PBEsol+U run on ordered Hf₀.₅Ti₀.₅O₂ (110) [No. 109], 7.1 Å film finished: electron affinity (EA) = 4.81 eV
PBEsol run on Y₃Pd₄ [No. 148], neutral Pd vacancy defect (Vac(Pd)) (site 2 of 3), 28-atom cell finished: electronic DOS in a window of about ±0.4 eV centered on the Fermi energy = 0.568 states/eV per atom